Simulation summary

Calculations on a cubic Sc$_3$InN (100)/tetragonal Sr$_4$As$_2$O (001) stack with r2SCAN+rVV10 (remark: this method failed a lab check: work of separation) yield a work per unit area to separate the interface into two free surfaces of 0.792 J m⁻².
Calculations on Fm-3m Mg2Sn(110) on I-42m Cu2ZnGeS4(110) with r2SCAN+rVV10 yield a work per unit area to separate the interface into two free surfaces of 1.18 J m⁻², a shortest interfacial contact distance of 2.44 angstrom and an interface dipole barrier of -1.09 eV.
Calculations on a face-centered cubic Pt (111)/hexagonal BeO (0001)B stack, lattice match 3 with r2SCAN+rVV10 (remark: this method failed a lab check: work of separation) yield a work per unit area to separate the interface into two free surfaces of 1.50 J m⁻².
With r2SCAN+rVV10, we obtain for a cubic Ni$_3$Ge (111)/face-centered cubic Al (111) stack a work per unit area to separate the interface into two free surfaces of 3.22 J m⁻², a shortest interfacial contact distance of 2.35 angstrom and a CPD of 1.00 eV.
Calculations on an orthorhombic NiSi (111)/hexagonal MgB$_2$ (10-10) stack with r2SCAN+rVV10 yield a work per unit area to separate the interface into two free surfaces of 3.54 J m⁻², a shortest interfacial contact distance of 1.91 angstrom and a CPD of -0.180 eV.
Calculations on a cubic GeTe (110)/rhombohedral AlF$_3$ (10-14) stack with r2SCAN+rVV10 yield a work per unit area to separate the interface into two free surfaces of 0.320 J m⁻², a shortest interfacial contact distance of 2.57 angstrom and an interface dipole barrier of -1.66 eV.
With r2SCAN+rVV10, we obtain for a tetragonal LaOF (100)/tetragonal SnO$_2$ (100) stack a work per unit area to separate the interface into two free surfaces of 0.798 J m⁻², a shortest interfacial contact distance of 2.04 angstrom and an interface dipole barrier of -2.98 eV.
Calculations on I-42d AgGaTe2(110) on Imma Zn2SnO4(010) [spinel (110)] with r2SCAN+rVV10 yield a work per unit area to separate the interface into two free surfaces of 1.21 J m⁻², a shortest interfacial contact distance of 1.86 angstrom and an interface dipole barrier of 0.245 eV.
With r2SCAN+rVV10, we obtain for a cubic YPt$_3$ (100)/trigonal Ge$_2$As$_2$Te$_5$ (0001) stack (remark: this method failed a lab check: work of separation) a work per unit area to separate the interface into two free surfaces of 1.94 J m⁻².
With r2SCAN+rVV10, we obtain for a cubic Cs$_2$PbCl$_6$ (110)/cubic Si (110) stack, lattice match 2 a work per unit area to separate the interface into two free surfaces of 1.29 J m⁻², a shortest interfacial contact distance of 2.10 angstrom and an interface dipole barrier of 1.03 eV.
Calculations on a tetragonal Sm$_2$O$_2$Te (101)/cubic AlP (110) stack with r2SCAN+rVV10 yield a work per unit area to separate the interface into two free surfaces of 0.835 J m⁻², a shortest interfacial contact distance of 1.78 angstrom and an interface dipole barrier of -2.38 eV.
Calculations on a Cu3Au-type HfIr$_3$ (111)/rhombohedral MgTiO$_3$ (01-12) stack with r2SCAN+rVV10 (remark: this method failed a lab check: work of separation) yield a work per unit area to separate the interface into two free surfaces of 2.20 J m⁻².
Calculations on Fm-3m SrCl2(111) on F-43m ZnTe(110) with r2SCAN+rVV10 yield a work per unit area to separate the interface into two free surfaces of 0.273 J m⁻², a shortest interfacial contact distance of 2.47 angstrom and an interface dipole barrier of -0.198 eV.
With r2SCAN+rVV10, we obtain for Cu (001) in contact with paratellurite-type TeO$_2$ (100) (remark: this method failed a lab check: a work of adhesion's change between two substrates) a reversible work per unit area to separate the interface into two free surfaces of 0.750 J m⁻², an effective work of adhesion min(W$_{sep}$, 2γ_metal) of 0.753 J m⁻² and an equilibrium contact angle of 129 °.
Calculations on a rhombohedral LiRhO$_2$ (10-14)/cubic GaAs (110) stack with r2SCAN+rVV10 yield a work per unit area to separate the interface into two free surfaces of 1.49 J m⁻², a shortest interfacial contact distance of 1.93 angstrom and an interface dipole barrier of -0.660 eV.
With r2SCAN+rVV10, we obtain for an orthorhombic BaPd (010)/CaFe2O4-type SrY$_2$O$_4$ (100) stack, lattice match 3 (remark: this method failed a lab check: work of separation) a work per unit area to separate the interface into two free surfaces of 0.751 J m⁻².
Calculations on Cr (110) in contact with A-type sesquioxide-type La$_2$O$_3$ (0001) with r2SCAN+rVV10 (remark: this method failed a lab check: a work of adhesion's change between two substrates) yield a reversible work per unit area to separate the interface into two free surfaces of 1.70 J m⁻², an effective work of adhesion min(W$_{sep}$, 2γ_metal) of 1.70 J m⁻² and an equilibrium contact angle of 117 °.
With r2SCAN+rVV10, we obtain for an orthorhombic Li$_2$PdO$_2$ (011)/tetragonal SnO$_2$ (101) stack a work per unit area to separate the interface into two free surfaces of 1.55 J m⁻², a shortest interfacial contact distance of 1.78 angstrom and an interface dipole barrier of -2.29 eV.
With r2SCAN+rVV10, we obtain for a tetragonal Ga$_2$AsP (001) [zincblende (100)]/stannite-type Ag$_2$ZnSnS$_4$ (001) stack a work per unit area to separate the interface into two free surfaces of 1.39 J m⁻², a shortest interfacial contact distance of 2.39 angstrom and an interface dipole barrier of 0.657 eV.
With r2SCAN+rVV10, we obtain for Pmn21 Cu2HgSiSe4(010) on Pnma YF3(101) a work per unit area to separate the interface into two free surfaces of 0.427 J m⁻², a shortest interfacial contact distance of 2.24 angstrom and an interface dipole barrier of -0.100 eV.
With r2SCAN+rVV10, we obtain for a fcc Cu (110)/cubic K$_2$Se (110) stack, lattice match 3 (remark: this method failed a lab check: work of separation) a work per unit area to separate the interface into two free surfaces of 0.846 J m⁻².
With r2SCAN+rVV10, we obtain for Im-3m Na(110) on Pnma Ru2Si(010) a work per unit area to separate the interface into two free surfaces of 1.38 J m⁻², a shortest interfacial contact distance of 2.77 angstrom and a CPD of -2.02 eV.
Calculations on Fm-3m Al(110) on I-42d CuInSe2(110) with r2SCAN+rVV10 (remark: this method failed a lab check: work of separation) yield a work per unit area to separate the interface into two free surfaces of 1.21 J m⁻².
Calculations on a cubic CaO (100)/cubic YN (100) stack with r2SCAN+rVV10 yield a work per unit area to separate the interface into two free surfaces of 2.21 J m⁻², a shortest interfacial contact distance of 2.41 angstrom and an interface dipole barrier of -1.15 eV.